Calculated properties

| Formula | Symmetry | Method | Remark | Total magnetic moment per atom [μ_B/atom] |
|---|---|---|---|---|
| ReLaH₉ | P6̄m2 | DFT (PBEsol) | the magnetic order is undecided | 0.05 |
| Ba₃YP₃O₁₂ | R3c | DFT (r2SCAN) | - | 0.00 |
| K₃LuAs₂O₈ | P3̄m1 | DFT (r2SCAN) | - | 0.00 |
| Ca3In4N2 | I4/mmm | r2SCAN+rVV10 | - | 0.00 |